First-principles data

Compound, Space group, System, Method, Result
trigonal In2Ga2NSb3, "P3m1, no. 156", -, r2SCAN, mean atomic volume 27.4 Å³/atom
GaAlAsSb, Pmc21, -, PET-OMAD-S (machine-learned potential), mean atomic volume 25.7 Å³/atom
BaMgAg2Si, I-4m2, on the lattice of BaMgAg2Al, HISS, density of states within about 0.2 eV of the Fermi energy 0.349 states/eV per atom
TaNSe, C2/m, -, HSE06, mean atomic volume 20.8 Å³/atom